Relaxed structures from a DFT study of Ga on Al's site at the Sb core of the 90° Shockley partial in AlSb (F-43m)

They can include metastable forms and reference structures, such as a clean host or a free molecule. Learned potentials proposed many of the starting structures, and made any amorphous part.

The defect in the dipole's cell (Al287GaSb288, charge -2), relaxed in r2SCAN:
576
Lattice="21.3824 -21.4636 0.0156 23.9224 21.4636 -0.0279 0 0 17.4789" pbc="T T T"
Sb 22.245 -18.336 0.018
Al 24.743 -17.431 0.02
Sb 24.634 -14.754 0.014
Sb 17.065 -14.747 0.012
Al 19.593 -13.852 0.016
Al 27.121 -13.812 0.008
Sb 11.951 -11.188 0.02
Sb 19.56 -11.17 0.014
Sb 27.09 -11.149 0.007
Al 22.088 -10.279 0.012
Sb 22.125 -7.602 0.015
Sb 29.622 -7.612 0.007
Al 9.37 -6.668 0.019
Al 17.09 -6.695 0.006
Al 24.649 -6.699 0.01
Al 32.131 -6.741 0.02
Sb 32.167 -4.08 0.009
Sb 9.277 -3.988 0.022
Sb 17.222 -4.018 0.002
Sb 24.773 -4.025 0.014
Al 4.176 -3.119 0.017
Al 19.79 -3.13 0.008
Al 27.298 -3.108 -0.001
Sb 20.161 -0.469 0.005
Sb 27.636 -0.447 -0.004
Al 1.251 0.457 0.04
Al 22.689 0.456 -0.005
Sb 23.027 3.123 0.007
Sb 30.65 3.075 -0.004
Sb 38.58 3.084 0.01
Sb 15.635 3.262 -0.002
Al 33.267 3.892 0.039
Al 25.568 4.031 0.006
Al 41.097 4.036 -0.007
Al 18.128 4.078 0.008
Sb 33.316 6.616 0.016
Sb 18.204 6.733 0.007
Sb 25.688 6.71 0.006
Al 20.705 7.616 0.003
Al 28.226 7.599 0.01
Al 35.856 7.557 -0.008
Sb 20.726 10.283 0.002
Sb 28.264 10.282 0.003
Al 15.719 11.127 0.017
Al 23.23 11.186 -0.003
Al 30.799 11.174 0.009
Sb 15.693 13.783 0.046
Sb 23.189 13.861 -0.009
Sb 30.771 13.861 -0.004
Al 18.183 14.682 -0.014
Al 25.699 14.76 -0.009
Sb 25.586 17.436 -0.017
Al 20.548 18.313 -0.015
Sb 3.798 -0.451 0.104
Al 8.661 0.434 0.068
Al 34.687 -3.297 0.154
Al 15.095 0.674 0.325
Sb 35.165 -0.681 0.608
Al 12.731 0.665 1.409
Sb 37.814 -0.652 1.916
Sb 13.322 -3.892 2.024
Al 13.26 -6.599 2.12
Sb 31.243 -0.481 2.118
Sb 11.938 3.174 2.063
Al 7.065 4.081 2.146
Al 9.474 7.639 2.125
Sb 18.484 -18.323 2.195
Al 20.995 -17.42 2.203
Sb 20.87 -14.746 2.198
Sb 28.364 -14.721 2.175
Al 15.743 -13.897 2.197
Al 23.383 -13.854 2.197
Sb 15.744 -11.19 2.191
Sb 23.342 -11.179 2.194
Sb 30.827 -11.174 2.171
Al 33.348 -10.352 2.183
Al 18.285 -10.283 2.2
Al 25.851 -10.272 2.196
Al 10.692 -10.238 2.208
Sb 33.335 -7.709 2.185
Sb 18.328 -7.593 2.208
Sb 25.88 -7.601 2.194
Sb 10.707 -7.522 2.2
Al 20.873 -6.705 2.201
Al 28.394 -6.711 2.187
Sb 5.495 -3.993 2.21
Sb 21.004 -4.025 2.211
Sb 28.485 -4.038 2.186
Al 38.245 -3.283 2.168
Al 30.999 -3.161 2.191
Al 15.968 -3.069 2.167
Al 23.548 -3.115 2.197
Al 8.021 -3.039 2.247
Sb 23.861 -0.446 2.206
Al 19.042 0.438 2.227
Al 26.407 0.472 2.167
Al 42.818 0.476 2.169
Sb 4.606 3.118 2.188
Sb 19.297 3.112 2.194
Sb 26.82 3.133 2.193
Al 37.164 3.88 2.181
Al 21.806 4.024 2.197
Al 29.406 3.998 2.188
Al 14.384 4.152 2.155
Sb 37.122 6.605 2.174
Sb 21.927 6.701 2.19
Sb 29.497 6.69 2.193
Sb 14.45 6.794 2.186
Al 16.966 7.605 2.191
Al 24.442 7.612 2.19
Al 32.058 7.551 2.209
Sb 16.975 10.26 2.197
Sb 24.483 10.291 2.186
Sb 32.089 10.265 2.192
Al 19.471 11.16 2.188
Al 27.004 11.194 2.186
Sb 19.431 13.826 2.183
Sb 26.98 13.876 2.181
Al 21.922 14.739 2.178
Al 29.505 14.787 2.184
Sb 21.807 17.411 2.168
Al 24.293 18.328 2.168
Sb 23.952 21.001 2.183
Al 35.833 -6.86 2.275
Sb 16.546 -0.449 2.262
Al 5.111 0.463 2.264
Sb 34.513 3.014 2.28
Sb 35.79 -4.216 2.366
Sb 7.712 -0.365 2.42
Al 33.722 0.429 2.546
Sb 12.773 -0.404 3.942
Al 38.906 0.44 4.202
Sb 14.504 -7.522 4.343
Al 12.166 -3.001 4.269
Sb 41.5 -0.461 4.276
Al 30.094 0.444 4.3
Sb 15.551 3.113 4.32
Sb 38.555 3.103 4.345
Al 41.095 4.021 4.342
Al 10.736 4.122 4.273
Sb 10.72 6.778 4.298
Al 20.541 18.334 4.339
Sb 22.252 -18.334 4.388
Al 24.751 -17.431 4.39
Sb 17.061 -14.761 4.376
Sb 24.627 -14.76 4.383
Al 19.591 -13.863 4.381
Al 27.126 -13.862 4.376
Sb 11.956 -11.188 4.386
Sb 19.562 -11.182 4.379
Sb 27.075 -11.197 4.376
Al 22.088 -10.288 4.379
Al 29.579 -10.321 4.362
Al 14.483 -10.234 4.367
Sb 29.571 -7.67 4.371
Sb 22.128 -7.61 4.38
Al 32.092 -6.887 4.371
Al 17.069 -6.66 4.391
Al 24.649 -6.701 4.378
Al 9.453 -6.544 4.391
Sb 32.075 -4.256 4.356
Sb 39.474 -4.095 4.382
Sb 17.165 -3.971 4.403
Sb 24.772 -4.027 4.378
Sb 9.484 -3.81 4.397
Al 4.148 -3.131 4.384
Al 19.757 -3.111 4.395
Al 27.296 -3.124 4.37
Sb 3.782 -0.459 4.386
Sb 27.575 -0.451 4.366
Al 15.274 0.425 4.421
Al 1.255 0.462 4.372
Al 22.681 0.457 4.423
Sb 23.035 3.125 4.384
Sb 30.654 3.088 4.399
Sb 8.241 3.259 4.364
Al 18.057 4 4.37
Al 25.574 4.038 4.376
Sb 33.316 6.635 4.422
Sb 18.172 6.673 4.372
Sb 25.7 6.721 4.374
Al 13.215 7.645 4.369
Al 20.677 7.581 4.374
Al 28.239 7.617 4.372
Al 35.865 7.559 4.368
Sb 13.207 10.29 4.373
Sb 20.712 10.254 4.369
Sb 28.29 10.309 4.368
Al 15.73 11.104 4.39
Al 23.216 11.169 4.371
Al 30.828 11.223 4.367
Sb 15.715 13.748 4.417
Sb 23.179 13.845 4.364
Sb 30.839 13.931 4.361
Al 18.182 14.701 4.373
Al 25.686 14.748 4.363
Sb 25.566 17.422 4.355
Al 34.507 -3.318 4.541
Sb 20.13 -0.448 4.474
Al 33.283 3.923 4.47
Al 8.828 0.67 4.704
Sb 33.99 -0.694 5.019
Al 11.186 0.657 5.788
Sb 31.383 -0.666 6.346
Sb 37.921 -0.504 6.444
Sb 11.911 3.171 6.441
Sb 15.768 -11.155 6.548
Sb 30.829 -11.179 6.547
Sb 13.313 -3.89 6.545
Al 30.962 -3.297 6.541
Al 38.21 -3.185 6.546
Al 42.752 0.454 6.487
Al 14.404 4.042 6.518
Sb 14.434 6.71 6.538
Al 9.48 7.627 6.5
Sb 19.436 13.808 6.547
Sb 26.968 13.856 6.546
Al 21.919 14.75 6.544
Al 29.491 14.758 6.542
Sb 21.8 17.428 6.531
Al 24.29 18.34 6.536
Sb 23.943 21.016 6.522
Sb 18.454 -18.337 6.562
Al 20.973 -17.437 6.57
Sb 20.856 -14.759 6.57
Sb 28.361 -14.715 6.578
Al 23.372 -13.866 6.57
Al 15.791 -13.847 6.563
Sb 23.331 -11.19 6.568
Al 18.306 -10.271 6.563
Al 25.84 -10.288 6.56
Al 33.34 -10.325 6.575
Al 10.695 -10.239 6.572
Sb 33.328 -7.679 6.582
Sb 18.348 -7.59 6.559
Sb 25.862 -7.619 6.565
Sb 10.707 -7.524 6.572
Al 35.84 -6.857 6.606
Al 28.377 -6.751 6.561
Al 20.89 -6.704 6.566
Al 13.257 -6.599 6.55
Sb 28.443 -4.087 6.563
Sb 5.469 -4.029 6.559
Sb 21.026 -4.029 6.564
Al 7.981 -3.064 6.563
Al 23.571 -3.118 6.57
Al 15.926 -3.036 6.612
Sb 23.927 -0.454 6.585
Al 18.827 0.449 6.646
Al 4.896 0.452 6.611
Al 26.453 0.478 6.574
Sb 4.599 3.128 6.565
Sb 19.268 3.107 6.565
Sb 26.816 3.143 6.567
Sb 34.73 3.083 6.647
Al 21.793 4.012 6.564
Al 29.384 4.026 6.562
Al 37.27 4.003 6.568
Al 7.068 4.089 6.576
Sb 21.919 6.692 6.561
Sb 29.491 6.712 6.563
Sb 37.188 6.694 6.55
Al 16.945 7.567 6.556
Al 24.438 7.6 6.56
Al 32.041 7.599 6.579
Sb 16.972 10.223 6.566
Sb 24.478 10.279 6.555
Sb 32.082 10.298 6.559
Al 19.466 11.142 6.553
Al 27.001 11.176 6.554
Sb 35.801 -4.212 6.653
Sb 7.382 -0.443 6.66
Sb 16.215 -0.364 6.784
Al 35.459 0.481 6.87
Sb 11.152 -0.429 8.302
Al 11.794 -3.029 8.631
Al 10.747 4.108 8.638
Al 27.118 -13.815 8.749
Sb 27.087 -11.153 8.748
Al 14.497 -10.263 8.739
Al 29.599 -10.279 8.732
Sb 14.541 -7.568 8.712
Sb 29.616 -7.616 8.748
Al 17.096 -6.69 8.748
Sb 39.466 -4.11 8.714
Sb 17.23 -4.013 8.745
Sb 41.621 -0.467 8.708
Sb 27.77 -0.45 8.689
Al 30.373 0.445 8.68
Al 39.079 0.402 8.66
Sb 8.304 3.123 8.73
Sb 30.699 3.111 8.717
Sb 38.571 3.07 8.744
Sb 15.633 3.264 8.739
Al 41.09 4.024 8.733
Sb 18.202 6.735 8.75
Sb 25.691 6.709 8.749
Sb 10.711 6.761 8.684
Al 13.216 7.612 8.722
Al 20.702 7.62 8.745
Al 35.872 7.573 8.739
Sb 13.207 10.263 8.735
Sb 20.724 10.287 8.744
Sb 28.266 10.278 8.745
Al 15.725 11.096 8.746
Al 23.228 11.19 8.738
Sb 23.186 13.865 8.731
Sb 30.771 13.862 8.737
Al 18.178 14.691 8.722
Al 25.696 14.763 8.731
Sb 25.581 17.438 8.722
Al 20.538 18.32 8.718
Sb 22.241 -18.338 8.758
Al 24.739 -17.433 8.76
Sb 17.063 -14.754 8.754
Sb 24.631 -14.756 8.755
Al 19.591 -13.855 8.758
Sb 11.958 -11.176 8.761
Sb 19.562 -11.171 8.755
Al 22.09 -10.278 8.755
Sb 22.131 -7.599 8.757
Al 32.129 -6.756 8.766
Al 9.371 -6.668 8.76
Al 24.657 -6.695 8.756
Sb 32.176 -4.091 8.765
Sb 9.277 -3.988 8.763
Sb 24.792 -4.017 8.759
Al 4.173 -3.118 8.756
Al 19.799 -3.126 8.756
Al 27.326 -3.11 8.758
Sb 3.785 -0.451 8.838
Sb 20.177 -0.465 8.756
Al 8.662 0.434 8.808
Al 1.232 0.453 8.769
Al 22.713 0.454 8.759
Sb 23.031 3.123 8.752
Al 25.573 4.03 8.757
Al 33.305 3.958 8.786
Al 18.127 4.081 8.751
Sb 33.323 6.662 8.75
Al 28.23 7.593 8.756
Al 30.799 11.175 8.752
Sb 15.706 13.742 8.763
Al 34.697 -3.292 8.877
Al 15.091 0.676 9.068
Sb 35.176 -0.678 9.234
Al 12.729 0.666 10.15
Sb 13.322 -3.891 10.764
Sb 37.809 -0.647 10.762
Sb 11.937 3.175 10.804
Sb 18.475 -18.327 10.938
Al 20.986 -17.423 10.943
Sb 20.869 -14.748 10.939
Sb 28.363 -14.719 10.917
Al 15.747 -13.895 10.94
Al 23.382 -13.852 10.938
Sb 15.75 -11.188 10.932
Sb 23.347 -11.176 10.936
Sb 30.823 -11.171 10.915
Al 18.29 -10.28 10.942
Al 25.856 -10.265 10.938
Al 33.337 -10.336 10.933
Sb 33.322 -7.69 10.948
Sb 18.336 -7.589 10.949
Sb 25.892 -7.594 10.939
Sb 10.708 -7.521 10.941
Al 20.883 -6.7 10.945
Al 28.407 -6.698 10.935
Al 13.261 -6.598 10.861
Sb 5.493 -3.993 10.949
Sb 28.519 -4.026 10.943
Al 38.233 -3.281 10.918
Al 15.969 -3.067 10.907
Al 23.576 -3.109 10.947
Sb 23.952 -0.445 10.94
Al 26.54 0.451 10.918
Al 42.794 0.468 10.904
Sb 4.604 3.119 10.927
Sb 19.296 3.116 10.935
Sb 26.847 3.123 10.928
Al 37.168 3.876 10.926
Al 21.807 4.027 10.938
Al 29.433 3.978 10.945
Al 7.063 4.082 10.886
Al 14.382 4.154 10.895
Sb 37.132 6.605 10.917
Sb 21.926 6.703 10.93
Sb 29.51 6.676 10.931
Sb 14.45 6.795 10.928
Al 9.472 7.642 10.867
Al 16.964 7.609 10.935
Al 24.442 7.613 10.932
Sb 16.973 10.262 10.943
Sb 24.482 10.293 10.925
Sb 32.091 10.269 10.935
Al 19.467 11.168 10.927
Al 27.004 11.194 10.926
Sb 19.423 13.835 10.923
Sb 26.978 13.877 10.919
Al 21.915 14.746 10.916
Al 29.503 14.787 10.924
Sb 21.796 17.417 10.905
Al 24.283 18.33 10.904
Sb 23.935 21.003 10.913
Al 10.695 -10.237 10.951
Al 35.842 -6.91 10.977
Sb 35.811 -4.294 11.043
Sb 21.024 -4.019 10.953
Al 31.043 -3.151 10.968
Al 8.019 -3.039 10.986
Sb 31.338 -0.48 10.956
Sb 16.546 -0.448 11.001
Al 19.04 0.442 10.967
Al 5.104 0.462 10.997
Sb 34.522 3.05 10.997
Al 32.065 7.557 10.96
Sb 7.707 -0.365 11.157
Al 33.823 0.445 11.178
Sb 12.77 -0.404 12.681
Al 12.164 -3.001 13.008
Al 38.941 0.404 13
Al 10.736 4.125 13.013
Sb 10.72 6.781 13.038
Sb 22.252 -18.331 13.126
Al 24.752 -17.426 13.129
Sb 17.061 -14.768 13.119
Sb 24.634 -14.752 13.122
Al 19.588 -13.864 13.122
Al 27.132 -13.846 13.117
Sb 11.959 -11.193 13.128
Sb 19.566 -11.182 13.12
Sb 27.091 -11.176 13.118
Al 22.093 -10.284 13.121
Al 29.595 -10.283 13.105
Al 14.483 -10.235 13.107
Sb 22.14 -7.606 13.121
Sb 29.608 -7.624 13.12
Sb 14.505 -7.522 13.083
Al 32.116 -6.763 13.131
Al 17.07 -6.659 13.129
Al 24.663 -6.691 13.123
Al 9.452 -6.544 13.131
Sb 39.471 -4.085 13.132
Sb 17.168 -3.97 13.14
Sb 24.806 -4.019 13.125
Sb 9.482 -3.81 13.136
Al 4.144 -3.13 13.122
Al 19.761 -3.108 13.129
Al 27.338 -3.105 13.138
Sb 35.121 -0.68 13.132
Sb 3.779 -0.458 13.12
Sb 41.544 -0.453 13.055
Sb 27.705 -0.447 13.137
Al 1.251 0.463 13.102
Al 22.706 0.454 13.137
Sb 15.551 3.113 13.058
Sb 23.044 3.123 13.116
Sb 38.545 3.077 13.096
Sb 8.241 3.261 13.103
Al 18.055 4.006 13.11
Al 25.588 4.028 13.112
Al 41.075 4.01 13.088
Sb 18.17 6.68 13.117
Sb 25.705 6.713 13.108
Al 20.675 7.585 13.113
Al 28.245 7.61 13.108
Al 35.868 7.552 13.111
Al 13.215 7.652 13.109
Sb 13.208 10.298 13.114
Sb 20.709 10.258 13.107
Sb 28.291 10.304 13.104
Al 15.729 11.118 13.136
Al 23.214 11.172 13.109
Al 30.829 11.22 13.111
Sb 23.175 13.848 13.101
Sb 30.838 13.929 13.102
Al 18.177 14.713 13.115
Al 25.683 14.75 13.1
Sb 25.561 17.424 13.091
Al 20.541 18.343 13.085
Sb 32.146 -4.114 13.169
Al 34.635 -3.254 13.196
Sb 20.147 -0.448 13.2
Al 15.27 0.425 13.158
Sb 30.673 3.074 13.155
Al 33.286 3.909 13.214
Sb 33.324 6.626 13.164
Sb 15.708 13.762 13.161
Al 30.285 0.391 13.261
Al 8.825 0.67 13.441
Al 11.184 0.658 14.527
Al 42.804 0.46 15.236
Sb 11.911 3.171 15.179
Al 9.482 7.636 15.238
Sb 18.458 -18.334 15.304
Al 20.975 -17.432 15.31
Sb 20.863 -14.753 15.31
Sb 28.364 -14.71 15.316
Al 15.776 -13.863 15.3
Al 23.379 -13.857 15.308
Sb 15.761 -11.167 15.287
Sb 23.343 -11.178 15.307
Sb 30.835 -11.169 15.285
Al 18.3 -10.277 15.301
Al 25.853 -10.265 15.299
Al 33.341 -10.304 15.31
Al 10.694 -10.242 15.31
Sb 33.336 -7.656 15.318
Sb 18.345 -7.595 15.297
Sb 25.892 -7.593 15.307
Sb 10.706 -7.527 15.311
Al 20.887 -6.707 15.302
Al 28.409 -6.692 15.305
Al 13.256 -6.6 15.288
Sb 5.467 -4.028 15.296
Sb 21.022 -4.032 15.298
Sb 28.531 -4.026 15.32
Sb 13.311 -3.891 15.282
Al 38.227 -3.154 15.303
Al 7.98 -3.063 15.301
Al 23.568 -3.12 15.301
Ga 31.013 -3.051 15.322
Al 15.924 -3.037 15.347
Sb 23.922 -0.456 15.308
Sb 31.694 -0.505 15.336
Sb 37.937 -0.483 15.272
Al 4.894 0.453 15.347
Al 26.45 0.467 15.291
Sb 4.6 3.131 15.302
Sb 19.27 3.106 15.299
Sb 26.822 3.135 15.304
Al 14.405 4.042 15.256
Al 21.795 4.011 15.295
Al 29.393 4.025 15.307
Al 37.235 3.957 15.307
Al 7.069 4.093 15.315
Sb 14.436 6.71 15.274
Sb 21.921 6.691 15.295
Sb 29.491 6.711 15.302
Sb 37.174 6.661 15.294
Al 16.943 7.579 15.301
Al 24.44 7.597 15.292
Al 32.046 7.582 15.322
Sb 16.966 10.239 15.316
Sb 24.478 10.278 15.29
Sb 32.084 10.286 15.302
Al 19.466 11.143 15.293
Al 27.001 11.175 15.289
Sb 19.435 13.807 15.285
Sb 26.967 13.856 15.282
Al 21.918 14.749 15.285
Al 29.49 14.759 15.281
Sb 21.803 17.424 15.271
Al 24.293 18.339 15.278
Sb 23.979 21.018 15.272
Al 35.841 -6.815 15.354
Sb 35.81 -4.172 15.391
Sb 7.381 -0.442 15.397
Al 18.828 0.448 15.369
Sb 34.696 3.004 15.386
Sb 16.216 -0.365 15.517
Al 35.31 0.353 15.534
Sb 11.151 -0.429 17.04
Al 30.202 0.401 17.315
Al 11.794 -3.029 17.369
Al 39.175 0.444 17.389
Al 10.748 4.109 17.376
Sb 10.713 6.762 17.42
Al 14.49 -10.271 17.476
Al 29.602 -10.274 17.47
Sb 14.535 -7.575 17.45
Sb 39.478 -4.125 17.455
Sb 41.679 -0.47 17.455
Sb 8.305 3.124 17.467
Al 13.22 7.611 17.456
Sb 13.212 10.262 17.461
